SF₆ adsorbed on the clean Cu₂O(111) surface, coverage 0.81 per nm², intact
functional: r²SCAN+rVV10
remark: at best metastable, as a reacted form is lower in r2SCAN+rVV10
closest nonbonded contact between adsorbate F and surface Cu: 2.75 angstrom
largest S-F bond length change, adsorbed minus free molecule: 0.022 angstrom

non-crystalline In-Zn oxide of metal composition In:Zn = 1:1, Zn atom (bonded to 4 O at 1.96 to 2.08 Å), defect-free, quenched sample 5
functional: LAK on r²SCAN geometries
remark: such values missed their lab check; a learned potential made the glass
zinc-67 quadrupolar coupling C_Q: -15.9 MHz

C₂H₅ on PF₃/Ru(0001) at a precoverage of 2.9 PF₃/nm², 1.02 nm² cell
functional: RPBE//rev-vdW-DF2
remark: the same calculation in rev-vdW-DF2 missed its lab check on clean surfaces
formation energy referenced to gas-phase CH₄ and H₂: 1.73 eV
change in E_ads with respect to the pristine surface (positive = less strongly bound): 0.09 eV

fluorite CaF₂, H-Na pair (Hᵢ–Na_{Ca}), in its lowest form at each charge
functional: HSE06 hybrid DFT
remark: not checked against measurements
P_min (q = 0), lowest principal value of the elastic dipole tensor P_ij (P > 0 for expansion): 0.2 eV
median of the three elastic dipole tensor eigenvalues for the defect with charge 0 (positive when the crystal tends to expand): 2.0 eV
largest eigenvalue of the defect force-dipole tensor at charge 0 (positive when the defect expands the lattice): 5.6 eV

MnCl₂(10-14), reaction Mn* + 2 Cl* + 2 H2O(g) → Mn vacancy + Mn(OH)2(g) + 2 HCl(g) at a top Mn atom (originally bonded to 5 Cl), 1.58 nm² cell
functional: r²SCAN+rVV10
remark: this method missed its lab check on which materials etch
ΔE_overall per atom removed: 4.60 eV

baddeleyite-type HfO₂, Y-Mg pair (Y_{Hf}–Mg_{Hf}), in its lowest form at each charge
functional: HSE06 hybrid DFT
remark: the pair may not be bound; its two charges lie on unlike sites or axes; not checked against measurements
CTL (-1/-3) referenced to the valence band edge, cell volume changed hydrostatically by -1.5%: 1.655 eV
CTL (-1/-3) referenced to the valence band edge, cell volume changed hydrostatically by +1.5%: 1.583 eV
ε(-1/-3) − E_VBM at -2% biaxial (001) strain: 1.731 eV
ε(-1/-3) − E_VBM at +2% biaxial (001) strain: 1.574 eV
(-1/-3) charge transition level above the VBM at -1% strain under uniaxial stress along [100]: 1.640 eV
(-1/-3) charge transition level above the VBM at +1% strain under uniaxial stress along [100]: 1.599 eV

bare monoclinic ZrO2(001), ordered monolayer of the amine C10H6F17N (R-NH2 → RNH2*, R = 1H,1H,2H,2H-perfluorodecyl), 3.73 molecules per nm², 1 per cell
functional: r²SCAN+rVV10 on rev-vdW-DF2 geometries
remark: not checked against measurements; the surface may rebuild to a lower form
grafting energy per molecule from the vapour onto the ungrafted surface (favourable when negative): -2.30 eV

non-crystalline In-Zn oxide of metal composition In:Zn = 1:5, O atom (of a hydroxyl; neighbours Zn at 1.99 Å (which has 4 O), Zn at 2.04 Å (4 O), Zn at 2.07 Å (5 O); H at 0.999 Å; 1.0 Å from the defect) at interstitial H (charge +1; as a hydroxyl; nearest metals Zn at 2.3 Å, Zn at 2.4 Å, Zn at 2.6 Å, Zn at 2.7 Å and Zn at 2.8 Å)
functional: r2SCAN meta-GGA
remark: not checked against measurements; a learned potential made the glass; includes a lasting rearrangement of the glass; without the cell's charged background, about 0.2 eV higher per unit of positive charge; with the core hole its sign may differ
initial-state ΔBE(O 1s) vs. the O mean in the defect-free film: 0.27 eV
initial-state O 1s core-level binding energy shift relative to the same atom in the defect-free structure: 0.39 eV

clean Rh(111) single-crystal surface, ordered monolayer of the alkyne C8H6 (R-C≡CH → RCC* + ½ H2, R = phenyl)
functional: optB88-vdW on rev-vdW-DF2 geometries
remark: not checked against measurements; a small difference, which magnifies errors
incremental reaction energy per added molecule (3.22 → 4.02 nm⁻², negative if exothermic): -2.7 eV
incremental reaction energy per added molecule (4.02 → 4.60 nm⁻², negative if exothermic): -0.9 eV

4H-SiC (P6₃mc, no. 186), pair made of a native C interstitial and a vanadium-for-Si substitution, 4H polytype, charge +3, Cs symmetry, local vibrational mode: the highest of 4, an asymmetric C-C-C stretch
functional: r2SCAN meta-GGA
Δω_harm (¹²C→¹³C at defect C): -36.8 cm^-1
Δω_harm (¹²C→¹³C, one C at 1.41 Å from defect C): -11.1 cm^-1

SiO₂ with an underlying Si₃N₄ layer, Si atom (bonded to 3 N at 1.60 to 1.68 Å; 2.1 Å from the defect's centre; 6.6 Å into the amorphous Si3N4 from the interface) at an N vacancy (charge 0; spin moment 1 μB; 6.2 Å into the amorphous Si3N4 from the interface) in a stack
functional: PBEsol ΔSCF on HSE06 geometries
remark: atoms' shifts narrowly missed their lab check; one small model of the interface; the mean of any spin-split line; the frozen core made Si's shifts 12% too large in test molecules
Si 2p binding energy shift with respect to the same atom without the defect: -0.52 eV

silicon-rich amorphous SiN:H network in which H makes up 13% of the atoms (Si₅₂N₅₆H₁₆ cell), reaction Si-H + H2 → Si-H + H2 of one molecule with one Si-H bond, at one 1.49 Å bond picked for a low transition state, with the attacked Si bonded to 1 H, 2 N and 1 Si, and the leaving H to 1 Si
functional: r²SCAN+rVV10
remark: this method missed its lab check on reaction energies; the glass is a bond-switching model; an exchange, so it measures only a rearrangement of the glass
reaction energy (relative to the gas-phase molecule and pristine glass, by-product in the gas phase, negative if exothermic): 0.00 eV

Ga/P co-substituted Hf₀.₅Zr₀.₅O₂ (monoclinic, P21/c) with cation fractions of 6.25% and 6.25%, respectively, stress-free, one quasi-random Hf14Zr14Ga2P2O64 cell
functional: DFT (PBEsol)
remark: not checked against measurements
one third of the trace of the optical dielectric tensor: 4.93

Si(100)-(2×1) surface with all dimers doubly occupied by Cl (one per dimer atom), one impact of a neutral 75 eV Ar atom, incident along the normal, aimed at a point 0.1 Å from the highest atom, which is Cl, on a line that passes 0.10 Å from Cl 1.9 Å above the top and 0.67 Å from Si at the top, slab at 0 K, at the moment of the greatest force on the projectile
functional: RPBE on r²SCAN geometries
remark: not checked against measurements; one trajectory, not a mean
potential energy with respect to the substrate at rest and the projectile at infinite separation: 38.70 eV

uncovered (111) face of platinum, Xe atom (bonded to Pt of the surface) of reacted XeF2 (split into Xe (on Pt) and 2 × F (on Pt)), coverage 0.94 per nm²
functional: PBEsol ΔSCF on r²SCAN+rVV10 geometries
remark: not checked against measurements; other products may be lower
E_B(Xe 3d5/2) + Φ(adsorbate-free surface) − E_B(Xe 3d5/2 of Xe bonded to 2 F in gas-phase XeF₂): -4.96 eV

non-crystalline In-Ga oxide of metal composition In:Ga = 1:1, In atom (neighbours O at 1.99, 2.05 and 2.19 Å; H at 1.76 Å; nearest metal In at 3.21 Å; 1.76 Å from the defect) at an O vacancy holding one H (charge +1; as H on metal; the missing O was bonded to 3 In and 1 Ga; nearest metals In at 2.5 Å, In at 2.5 Å, In at 2.7 Å, Ga at 2.7 Å and In at 3.0 Å)
functional: LAK ΔSCF on r²SCAN geometries
remark: not checked against measurements; a learned potential made the glass; includes a lasting rearrangement of the glass; without the cell's charged background, about 0.2 eV higher per unit of positive charge
In 3d binding energy relative to the average for indium in the defect-free film: 0.34 eV

hydroxylated α-Al2O3(0001), with 15.3 bridging OH per nm², band of the bend of OH bonded to two Al (the 3rd highest in wavenumber of 4 such; 2 modes per cell) at the reacting site before the step Ru(chd)(CO)3 → Ru(chd)(CO)2* + CO (chd = 1,3-cyclohexadiene), 1.4 nm² cell
functional: rev-vdW-DF2
remark: such values missed their lab check in r2SCAN+rVV10; less sure, as it couples to atoms that were held
intensity-weighted mean harmonic frequency: 793 cm^-1

β-Si₃N₄ (P6₃/m, no. 176), Ti-Si pair (Ti_{Si}–Si_{N}), charge +2, spin 3/2, on the N site with 3 Si at a mean 1.74 Å, about Cs symmetry, nucleus: Si with 3 N at 1.73 to 1.76 Å, 2.56 Å from the atom with the most spin, mean of 2 alike
functional: HSE06 hybrid DFT
remark: the ground state is unsure
atomic spin population (Voronoi partitioning): 0.171 electrons
s-orbital spin population in the atom's PAW sphere: 0.020 electrons
p contribution to the site's PAW-sphere spin magnetisation: 0.045 electrons
d-orbital spin population in the atom's PAW sphere: 0.013 electrons

GaF₃(01-12) with a single GaF₃ unit added, reaction Ga(HCOO)3* → Ga(HCOO)3(g) at the added Ga atom (originally bonded to 6 F), 2.01 nm² cell
functional: RPBE//r²SCAN+rVV10
remark: not checked against measurements; a state is an ion pair, not a neutral adsorbed molecule; a state may be metastable
etch product desorption energy: 0.87 eV

uncovered (111) face of iridium, N atom (bonded to 2 C and W, and to Ir of the surface; one of 2 alike) of intact adsorbed W(NtBu)2(NMe2)2, coverage 0.63 per nm²
functional: PBEsol ΔSCF on r²SCAN+rVV10 geometries
remark: its lab check passed, but had no case like this
E_B(N 1s) (E_F = 0, calibrated to one experimental line): 398.54 eV

complex of NiClI with SiH₂ClI formed when NiCl₂ and SiH₂I₂ exchange ligands in the gas phase, triplet
functional: PW6B95-D3(BJ)//ωB97X-D3(BJ)
remark: not checked against measurements
enthalpy at 298 K with respect to the infinitely separated reactants: -80.2 kJ/mol

ZnO(0001) (wurtzite, hydroxylated, 5.6 bridging OH/nm²), adsorbed product of the step O-H* + Ti(OiPr)4 → O-Ti(OiPr)3* + iPrOH, coverage 0.92 per nm²
functional: r²SCAN on r²SCAN+rVV10 geometries
remark: the slab has an unscreened polarization field; the product may have lower forms
ΔE_vac relative to the adsorbate-free surface: 1.53 eV

Sb_3 on clean RuO₂(110), lowest heaped or upright form
functional: DFT (PBEsol)
remark: the slab's magnetism may be an artefact
shortest Sb-Sb distance in the cluster: 2.73 angstrom
nearest-neighbour distance to surface O: 2.11 angstrom
cluster net charge from Bader analysis: 1.10 e
Σm_Hirshfeld over the cluster atoms (spin only): 0.0 μB
cluster–support adhesion energy, E_adh (gas-phase cluster fixed in the adsorbed geometry as reference, positive for binding): 3.20 eV

α-cristobalite SiO2(101) with 4.9 single silanols per nm², band of the O-H stretch of OH bonded to Ru and Si (one mode per cell) at the reacting site before the step O-Ru(C5H5)* + HCOOH → O-Ru(O2CH)* + CpH (earlier: RuCp2 binds at O-H and loses Cp as CpH), 1.6 nm² cell
functional: DFT (PBEsol)
remark: such values missed their lab check in r2SCAN+rVV10
ν̃_harm: 3694 cm^-1